Calculated properties

With HISS, we obtain for In5N3As2 (R-3m, rhombohedral) a theoretical band gap of 0.00 eV. With GGA-PBEsol, we obtain for HfNbNi (Ima2, orthorhombic) a bulk modulus of 175 GPa. With r²SCAN+D3(BJ), we obtain for PtTiNb2S8 (P3m1, trigonal) (+1.2% (0001) biaxial strain) a lattice constant a of 3.466 Å, a lattice constant c of 22.59 Å, a density of 4.841 g/cm³, a mean distance to the nearest neighbour of 2.446 Å, a shortest distance from Nb to its first shell of neighbours of 2.490 Å and a longest distance from Nb to its first shell of neighbours of 2.493 Å. Calculations on Sn7GeAs8Se8 (P2, monoclinic) (P = 4 GPa) with PET-OMat-S+D3(BJ) (machine-learned potential) yield a lowest optical phonon at the zone centre (negative if imaginary) of 20.36 cm⁻¹.